Computed values

Within PBEsol on HSE06 geometries, Ge on Al's site next to Y on Al's site in alpha-Al2O3 in R-3c (charge 0, spin 1/2, about C3 symmetry, nucleus: O with 3 Al at 1.84 to 1.96 Å and 1 Ge at 1.98 Å, 1.98 Å from the atom with the most spin, mean of 3 alike) (remark: this charge is never the stable one) is found to have a ¹⁷O hyperfine coupling (A<sub>xx</sub> + A<sub>yy</sub> + A<sub>zz</sub>)/3 of -116 MHz, an anisotropic part b of the ¹⁷O hyperfine interaction (A∥ = a<sub>iso</sub> + 2b) of -17.6 MHz, a ¹⁷O NQCC of 2.47 MHz and a N↑ − N↓ in the atom's Voronoi cell of 0.111 electrons.